Computed values

formula & symmetry & theory & lattice constant a [Å] & lattice parameter c [Å] & crystal density [g/cm³] & average distance from each atom to its closest neighbor [Å] & minimum first-shell coordination distance d_min of Nb [Å] & maximum distance from Nb to its first-shell neighbors [Å] \\
\hline
Ti4NbCo & P4/mmm, #123 & DFT-r2SCAN & 2.969 & 10.91 & 5.929 & 2.721 & 2.953 & 2.969 \\